DFT results

formula	space group	system	method	result
C8H24Cl4N2Pb (1 0 0) surface	Cmc21, orthorhombic	H-terminated, with 2 H, C and C beneath	r2SCAN+rVV10	outer atoms move out from slab middle (H) -0.47 Å
Zr10Ga6N	P-31m	(10-11) surface, ending in Zr over ZrGa	r2SCAN	outer atoms move out from slab middle (Zr) -0.33 Å